1. Co2CuHgS4 (space group P2/m): LDA (remark: doubtful: it includes the strain energy of another functional's geometry) enthalpy of mixing ΔH_mix from the R-3m end members HgCoS2 and CuCoS2 16.07 meV/atom